Calculated properties

According to evGW@r2SCAN, PbSnS2 [Amm2] has a computed energy gap of 0.82 eV. Experimentally, PbSnS2 (Pnma) has an optical gap of 1.05 eV.

At the PET-MAD-S 1.6 (machine-learned potential) level, Ca3ScAu4 [P4/mmm] shows a G_H of 25.78 GPa, a modulus of elasticity (Hill average) of 67.56 GPa, an elastic constant C11 of 90.88 GPa, an elastic constant C12 of 46.87 GPa, an elastic constant C13 of 42.08 GPa and an elastic constant C33 of 90.10 GPa.

At the DFT-HSE06 level, merenskyite (PdTe2) ([0001]–[1-100] shear strain: +0.75%) shows an electronic DOS in a window of about ±0.2 eV centered on the Fermi energy of 0.371 states/eV per atom, a strain energy per atom of 0.142 meV per atom and a shear stress component of 0.216 GPa.

At the rev-vdW-DF2 level, trigonal GeSb4Te7 shows a V/N of 31.6 Å³ per atom.

According to PET-OMat-S (machine-learned potential), Co4NiAl3 [P4mm] has an elastic constant C44 of 117.4 GPa and a ν_H of 0.352.

At the DFT-HSE06 level, MnFe2Co4Pt2 [P3m1] ((0001) plane strained biaxially by -2%) (remark: doubtful: the cells may be in different spin or electronic states, so their differences needn't come from the stated change) shows a magnetic moment of 2.00 μB per atom.

According to DFT-r2SCAN, Ga2AlB2As5 [Imm2] has a formation enthalpy of -0.21 eV per atom.

At the r2SCAN+D3(BJ) level, TlGaSeTe [P-6m2] ((0001) plane strained biaxially by -4.5%) shows a computed energy gap of 0.00 eV.

At the DFT-r2SCAN level, MoMnIrGe [F-43m] (-1% uniaxial strain along [001]) (remark: doubtful) shows a magnetic moment of 0.52 μB per atom.

According to DFT (LDA), CuZrP2 [P4/nmm] (at 3 GPa) has a V/N of 14.1 Å³ per atom.

At the rVV10 level, C14H6Br2O2 [P-1] (pressure: 2 GPa) shows a maximum first-shell C–neighbour separation r_max of 1.474 Å and a ΔV/V_0 of -8.881 %.

According to BEEF-vdW, GaB3NP3 [Pm] has a computed energy gap of 0.00 eV.